Formula	System	Theory	Remark	Harmonic wavenumber [1/cm]
low-cristobalite SiO2(101) (single-silanol coverage: 4.9 nm⁻²)	gain peak (mostly the O-H stretch of hydrogen-bonded OH bonded to Si) in the infrared difference spectrum (after less before, reacting groups only, field normal to the surface, 20 cm-1 line width) of the step Hf-O-H* + Zr(NMe2)4 → Hf-O-Zr(NMe2)3* + HNMe2 (earlier: HfCl4 binds at O-H and loses Cl as HCl, then H2O replaces the grafted group's Cl with OH, releasing HCl (three times)), 1.6 nm² per periodic cell	r²SCAN+rVV10	such values missed their lab check in r2SCAN+rVV10; the product may have lower forms	2009